With PBEsol, we obtain for TiAg [Pmma] ((010) plane strained biaxially by -1.2%) a density of states within about 0.2 eV of the Fermi level of 1.098 states/eV per atom, a mean Fermi velocity of 3.008 10⁵ m/s, a spin polarisation near the Fermi level of -3.54 %, a largest spin moment on one atom of 0.479 μB, an energy relative to the unstrained cell of 2.015 meV/atom and a mean in-plane stress, positive in tension of -1.666 GPa.